Within r2SCAN+rVV10, an unsupported MgO(210) film (NaCl structure, Fm-3m, 26 cation layers) (clean slab) (remark: not checked against measurements) is found to have a mean cation Bader charge in cation layer 13 (counted from the surface, mean of both faces) of 1.67 e.